DFT results

* monoclinic Ag$_{2}$In$_{2}$TeS$_{3}$ (C2): DFT (PBEsol) volume 25.8 Å³ per atom
* tetragonal MnZnSe$_{2}$ (P$\bar{4}$m2): rVV10 (remark: not the ground state) formation energy -0.35 eV per atom
* CdHgZn2Te4 (P-42m): r²SCAN+D3(BJ)+SOC electron effective mass 0.07 electron masses
* monoclinic C$_{3}$BrN (P2$_{1}$/m): HSE06+D3 shortest distance from C to its first shell of neighbours 1.160 Å, longest distance from C to its first shell of neighbours 1.357 Å
* trigonal Hf$_{3}$SSe$_{2}$Te$_{3}$ (P3m1), (0001) plane strained biaxially by -3%: MN12-SX calculated band gap 0.00 eV
* tetragonal AlP (P4$_{2}$/mnm): RPA@r²SCAN energy relative to the zinc blende structure 82.49 meV/atom
* Hf2ZrGa3 (Cmmm), +2.25% biaxial strain in the (001) plane: DFT (r2SCAN) lowest optical phonon at the zone centre (negative if imaginary) 100.5 cm⁻¹
* orthorhombic Ga$_{3}$AlAs$_{3}$Sb (Amm2): DFT (PBEsol) volume 24.1 Å³ per atom